First-principles data

Task: estimate the r²SCAN result for Hf_Ta (12-fold site) in Ta7Cu6 (R-3m) (on 1 of 28 sublattice sites).
Answer: substitution energy 0.1 eV

Q: What does optPBE-vdW give for Au_Pd in Heusler ScPd2In (Fm-3m) (on 1 of 16 sublattice sites)?
A: The substitution energy is 0.4 eV.

Task: estimate the PBEsol result for Sn_Bi in La2AsBi (R-3m) (on 1 of 7 sublattice sites).
Answer: substitution energy 1.1 eV

Task: estimate the LDA result for Co_Mn in VMoMn4 (F-43m) (on 1 of 16 sublattice sites) (remark: doubtful: it includes the strain energy of another functional's geometry).
Answer: substitution energy 0.0 eV

Task: estimate the HSE06 result for Si_C (site 1 of 2) in Mo2C (P-31m) (on 1 of 9 sublattice sites).
Answer: substitution energy 2.8 eV

Task: estimate the AM05 result for P_S (site 2 of 6) in Pb3Cd5S6Te2 (Cm) (on 1 of 12 sublattice sites) (remark: doubtful: it includes the strain energy of another functional's geometry).
Answer: substitution energy 1.8 eV

Task: estimate the HSE06 result for Al_Si in Nb4ZnSi (P4/mcc) (on 1 of 4 sublattice sites).
Answer: substitution energy 1.5 eV

Q: What does PBEsol give for Si_As (site 4 of 4) in In7GaAs8 (P2) (on 1 of 16 sublattice sites)?
A: The substitution energy is 1.3 eV.

Task: estimate the SCAN+rVV10 result for La_Ba (site 2 of 2) in Ba3ScNb2O9 (P-3m1) (on 1 of 6 sublattice sites) (remark: doubtful: it includes the strain energy of another functional's geometry).
Answer: substitution energy 0.3 eV

Q: What does MACE-MPA-0 (machine-learned potential) give for Y_Au in A15 Ta3Au (Pm-3n) (on 1 of 8 sublattice sites)?
A: The substitution energy is 2.5 eV.

Q: What does r²SCAN+D3(BJ)-ATM give for As substituting for O (3-fold site) in Ba3WO6 (C2/m) (1 in 24) (remark: doubtful: it includes the strain energy of another functional's geometry)?
A: The substitution energy is 5.4 eV.

Q: What does PBEsol give for Ir substituting for Hf in rock-salt HfC (Fm-3m) (1 in 16)?
A: The substitution energy is 4.5 eV.

Q: What does LDA give for S_O (site 4 of 7) in Na2ZrGe2O7 (P-1) (on 1 of 14 sublattice sites) (remark: doubtful: it includes the strain energy of another functional's geometry)?
A: The substitution energy is 2.9 eV.

Q: What does r²SCAN give for Ge_Al in gamma-TiAl (on 1 of 16 sublattice sites)?
A: The substitution energy is -0.3 eV.

Task: estimate the HSE06 result for Se_P in Sc2HfP2 (P4/mbm) (on 1 of 16 sublattice sites) (remark: doubtful: it includes the strain energy of another functional's geometry).
Answer: substitution energy 0.3 eV

Q: What does r²SCAN+SOC give for Bi substituting for As in Co4AsSb3 (Pmm2) (1 in 4) (remark: doubtful: it includes the strain energy of another functional's geometry)?
A: The substitution energy is 1.1 eV.

Task: estimate the PBEsol result for Pb_Al (4-fold site) in CaPtAl4 (P21/m) (on 1 of 16 sublattice sites).
Answer: substitution energy 1.4 eV

Q: What does PET-MAD-S 1.6 (machine-learned potential) give for Re_Cd in zinc-blende CdS (F-43m) (on 1 of 16 sublattice sites)?
A: The substitution energy is 4.4 eV.

Q: What does HSE06 give for Ge substituting for Cd in Cd2SnO4 (Pbam) (1 in 8)?
A: The substitution energy is 1.0 eV.

Q: What does PET-MAD-S 1.6 (machine-learned potential) give for Pb substituting for In (site 4 of 5) in In5AlAs3Sb3 (Pm) (1 in 10)?
A: The substitution energy is 1.0 eV.

Task: estimate the vdW-DF2 result for N_O in AgSO4 (I-4) (on 1 of 16 sublattice sites) (remark: doubtful: it includes the strain energy of another functional's geometry).
Answer: substitution energy 4.1 eV

Q: What does optPBE-vdW give for Si_C in Ti3AlC (Cmcm) (on 1 of 6 sublattice sites) (remark: doubtful: it includes the strain energy of another functional's geometry)?
A: The substitution energy is 2.6 eV.

Task: estimate the HSE06 result for Al_B in NiB (C2/c) (on 1 of 16 sublattice sites).
Answer: substitution energy 1.3 eV

Q: What does PBEsol give for Cd substituting for Zn in YHfZn2 (P4/mmm) (1 in 16)?
A: The substitution energy is 0.4 eV.